First-principles data

RPBE//r2SCAN+rVV10 predicts that the reaction Cu* + Br* + pyridine(g) → Cu vacancy + CuBr(py)(g) (py = pyridine) at a top Cu atom (originally bonded to 3 Br) on (110) surface of CuBr (1.78 nm² cell) (remark: not checked against measurements; the whole slab distorted, so it may not be the real surface) has an overall ΔE per removed atom of -0.18 eV.

rev-vdW-DF2//r2SCAN+rVV10 predicts that the reaction Pd* + 2 Cl* + 2 PEt3(g) → Pd vacancy + PdCl2(PEt3)2(g) at a top Pd atom (originally bonded to 4 Cl) on α-PdCl2(110) (1.55 nm² cell) (remark: not checked against measurements) has an overall ΔE per removed atom of -0.39 eV.

rev-vdW-DF2//r2SCAN+rVV10 gives the reaction Hf* + 4 F* + 4 Si(CH3)3(OCH3)(g) → Hf(OCH3)4(g) + 4 SiF(CH3)3(g) at the added Hf atom (originally bonded to 6 F) on HfF₄(100) with a single HfF₄ unit added (1.52 nm² cell) (remark: r2SCAN+rVV10 missed its lab check on which materials etch) an overall ΔE per removed atom of 1.15 eV.

r2SCAN+rVV10 predicts that the reaction La* + 3 Cl* + 2 Htfac(g) → La vacancy + LaCl(tfac)2(g) + 2 HCl(g) (tfac = trifluoroacetylacetonate) at a top La atom (originally bonded to 8 Cl) on (101̄0) surface of LaCl₃ (1.96 nm² cell) (remark: this method missed its lab check on which materials etch) has an overall ΔE per removed atom of 4.06 eV.

rev-vdW-DF2//r2SCAN+rVV10 gives the etch reaction CoO(s) + 2 HCl(g) + pyridine(g) → CoCl2(py)(g) + H2O(g) (py = pyridine) of bulk CoO crystal [Fm-3m] (remark: only r2SCAN+rVV10 has a lab check's verdict) an overall ΔE per removed atom of -0.87 eV.

rev-vdW-DF2//r2SCAN+rVV10 predicts that the reaction Mn* + 2 Cl* + NH3(g) → Mn vacancy + MnCl(NH2)(g) + HCl(g) at a top Mn atom (originally bonded to 5 Cl) on (101̄4) surface of MnCl₂ (1.58 nm² cell) (remark: r2SCAN+rVV10 missed its lab check on which materials etch) has an overall ΔE per removed atom of 3.52 eV.

rev-vdW-DF2//r2SCAN+rVV10 gives the reaction Y* + 3 F* + SiCl4(g) → YF2Cl(g) + SiFCl3(g) at the added Y atom (originally bonded to 6 F) on YF₃(010) with a single YF₃ unit added (1.66 nm² cell) (remark: r2SCAN+rVV10 missed its lab check on which materials etch) an overall ΔE per removed atom of 2.59 eV.

ωB97M-V//r2SCAN+rVV10 predicts that the etch reaction NiF2(s) + CH3OH(g) → NiF(OCH3)(g) + HF(g) of bulk NiF₂ crystal [P42/mnm] (remark: only r2SCAN+rVV10 has a lab check's verdict) has an overall ΔE per removed atom of 3.67 eV.